{"formula": "Ga4Se3STe2", "sg": "Cm", "xc": "DFT (r2SCAN)", "bulk modulus [GPa]": 27}
{"formula": "marcasite iron(II) disulfide", "sg": "Pnnm", "xc": "DFT (r2SCAN)", "bulk modulus [GPa]": 155, "experimental value": "bulk modulus = 146.5 GPa (marcasite, 298 K, DAC XRD compression)"}
{"formula": "Co6BSnPb", "sg": "F-43m", "xc": "MACE-MPA-0 (machine-learned potential)", "bulk modulus [GPa]": 165}
{"formula": "Mo3Rh", "sg": "Pm-3n", "xc": "SevenNet-0 (machine-learned potential)", "bulk modulus [GPa]": 280}
{"formula": "VMnAl2", "sg": "F-43m", "xc": "DFT (PBEsol)", "bulk modulus [GPa]": 178}
{"formula": "BaPt2Au3", "sg": "P6/mmm", "xc": "DFT (PBEsol)", "bulk modulus [GPa]": 130}
{"formula": "TaNiGa", "sg": "P-6m2", "xc": "DFT (PBEsol)", "bulk modulus [GPa]": 201}
{"formula": "Mn2Co3Ge", "sg": "P-3m1", "xc": "DFT (PBEsol)", "bulk modulus [GPa]": 228}